Formula & Space group & System & Theory & Remark & Result \\
\hline
water-induced Ge–Ge bond scission in the GeF₃-GeH₃ cluster model of germanium in aqueous solution & - & 3 additional explicit water molecules, pure water, associative mechanism & ωB97M-V/C-PCM//B3LYP-D4 & this method missed its lab check & free energy of the product complex with respect to the isolated reactants at 25 °C 18.7 kJ/mol \\
clean GaSb(110) & - & reaction Si (adatom) + Ga (top layer) → Si (top layer) + Ga (adatom) (incorporation of an adatom), 1.58 nm² cell & r2SCAN+rVV10 & - & d_avg(Si–host) for the Si adatom's bonds 2.56 Å; average bond length between Si in the topmost layer and the host atoms 2.62 Å \\
reaction of MoO(CH₃O)₂Cl₂ with CH₃OH to form MoO(CH₃O)₃Cl and HCl in the gas phase & - & - & ωB97X-D3(BJ) & - & singlet TS entropy relative to isolated reactants (T = 298 K, p = 1 bar) -163.8 J/(mol K); zero-point vibrational energy contribution to the enthalpy of activation from separated reactants along the singlet path -7.8 kJ/mol \\
AlN (aluminium nitride) & - & O atom occupying a N lattice site neighboring a Ca atom occupying an Al lattice site (O_N–Ca_Al), charge +1, spin 1/2, about C1 symmetry, nucleus: N with 3 Al at 1.90 to 1.94 Å and 1 Ca at 2.22 Å, with the most spin & hybrid DFT (HSE06) & - & isotropic part of the nitrogen-14 hyperfine tensor 23.3 MHz; ¹⁴N anisotropic hyperfine constant b (A∥ = a + 2b) 35.8 MHz; ¹⁴N NQCC 5.25 MHz; quadrupolar asymmetry parameter η_Q 0.03; atomic spin population (Voronoi partitioning) 0.756 electrons; integrated s spin density inside the atomic PAW sphere 0.018 electrons \\
gas-phase reaction Ru(CO)4(PH3) → Ru(CO)4 + PH3 & - & - & a collision-limit estimate on CCSD(T)//PBE0-D3(BJ) & not checked against measurements & maximum possible log10 k∞ at 200 °C, k∞ in s⁻¹ 4.8; maximum possible log10 k∞ at 300 °C, k∞ in s⁻¹ 7.1; maximum possible log10 k∞ at 400 °C, k∞ in s⁻¹ 8.7 \\
bixbyite In2O3 & Ia-3 & Cd on In's site, on the In site with 6 O neighbours at a mean 2.19 Å, net spin 2 μB at charge +1 and 1 μB at charge 0 & hybrid DFT (HSE06) & the same atoms are lower as another defect; such energies were too low in their lab check & vertical PL energy, conduction band electron captured by the defect at q = +1 1.45 eV \\
single Si vacancy in the near-interface region of Si₂N₂O on (001)-oriented Si & - & 5.2 Å from interface 1 into the Si, bonded to 4 Si atoms & hybrid DFT (HSE06) & one site in one model; one charge is only metastable; a nearby site is lower; a lower state of another sort isn't counted; this method missed its lab check; includes rebonding & vertical charge transition level above the Si VBM (charge +2 → +1) 0.07 eV; structural relaxation energy after vertical charging, q = +2 to q = +1 0.22 eV; vertical charge transition level above the Si VBM (charge +1 → +2) -0.37 eV; structural relaxation energy after vertical charging, q = +1 to q = +2 0.22 eV; ΔQ between the relaxed geometries of charge states +2 and +1 12.2 amu^½ Å \\
Ni on Si's site near the interface of pseudomorphic Si0.75Ge0.25 on Si(001) & - & 1.9 Å from interface 1 into the Si, bonded to 4 Si atoms & hybrid DFT (HSE06) & one site in one model & total spin magnetization in charge state +1 1 μ_B; length of the shortest bond formed by the Ni atom, with Si, charge state +1 2.261 Å; net atomic charge on the Ni atom from IAO population analysis, charge state +1 0.38 e; Hirshfeld spin moment of the Ni atom carrying the most spin, charge state +1 0.32 μ_B \\